Fe2Ir4Au3 [C2/m]
functional: MGGAC
density of states within about 0.2 eV of the Fermi energy: 0.785 states/eV per atom
spin polarization near E_F: -16.96 %
max. atomic spin moment m_s: 3.313 μB

In4Al2P3As3 [P3m1]
functional: r2SCAN
K_0: 68 GPa